At the DFT (PBEsol) level, Pt2Al3 in P-3m1, #164 shows a density of states N(E) averaged over approximately EF ± 0.4 eV of 0.196 states/eV per atom.

According to r²SCAN+D3(BJ), a (010)-oriented In2SnTeO8 surface in Cmmm, #65 (10.5 Å film) has an ionisation energy of 7.63 eV.

According to TM, LaInZnTe3 in P21/m, #11 has a calculated bandgap energy of 0.68 eV.

At the DFT (PBEsol) level, a (11-20)-oriented RuNiCu2 surface in R3m, #160 (3.9 Å film) shows a total magnetic moment per atom of 0.18 μ_B/atom.

At the r²SCAN+D3(BJ) level, the (11-20) surface of MgTi2C in R-3m (7.7 Å film) shows a density of states N(E) averaged over approximately EF ± 0.2 eV of 0.883 states/eV per atom.

According to HISS, a (001)-oriented V2CuGa surface in P21/m, #11 (8.3 Å film) has an electron work function of 5.28 eV.

According to HSE06 hybrid DFT, La2CrFeB8 in Amm2, #38 has a total magnetic moment per atom of 0.17 μ_B/atom.

At the SevenNet-0 (machine-learned potential) level, V5MnFe4 in P4/mmm, #123 shows a Voigt–Reuss–Hill shear modulus of 30.61 GPa, a Young's modulus E in the Hill approximation of 87.41 GPa, an elastic stiffness constant C11 of 241.2 GPa, an elastic stiffness constant C12 of 180.7 GPa, an elastic stiffness constant C13 of 183.2 GPa and an elastic stiffness constant C33 of 234.8 GPa.

At the DFT (PBEsol) level, a Re-on-Co substitution (Re_Co) in gamma′-TiCo3 (16.7% Re) shows a density of states N(E) averaged over approximately EF ± 0.4 eV of 1.262 states/eV per atom, a M_tot per cell of 0.009 μ_B and a highest spin magnetic moment among all atomic sites of 0.009 μ_B.

According to MACE-MPA-0 (machine-learned potential), Ti3Ni2Si4 in C2/m (remark: without LO-TO splitting) has a maximum zone-center phonon frequency (no LO-TO splitting) of 421 cm-1.

According to HSE06 hybrid DFT, InAlGaAs2Sb in P1, #1 has an effective mass of electrons of 0.07 m_0.

According to MS-B86bl, MoIr2 in Cmcm, #63 (remark: doubtful: it includes the strain energy of another functional's geometry) has a ΔHf of -0.35 eV atom⁻¹.

According to HSE06 hybrid DFT, TiMo8 in C2/m, #12 has a density of states N(E) averaged over approximately EF ± 0.2 eV of 0.423 states/eV per atom.

At the r2SCAN meta-GGA level, a (11-20)-oriented PtCu6 surface in R-3, #148 (10.2 Å film) shows a mean nearest-neighbour distance of 2.479 Å, a slab thickness between the outermost nuclei of 9.323 Å and a min. internuclear distance of 2.399 Å.

According to r2SCAN meta-GGA, Ga substituting for Si in NiSi in Pmmn (1 in 16) has a cell parameter a of 2.975 Å, a lattice constant b of 3.274 Å, a c lattice constant of 4.680 Å, a ⟨dNN⟩ (dopant site, 6-fold coordination) of 2.424 Å and a per-atom volume change ΔV/V0 of 0.776 %.

At the DFT-LDA level, a neutral Se monovacancy (V_Se) (site 1 of 3) in Cs2GeSe3 in C2/m, #12 (36-atom cell) shows a calculated largest Eg near the Fermi energy of 1.339 eV and a calculated ε(lowest unoccupied) − ε(highest occupied) of 1.339 eV.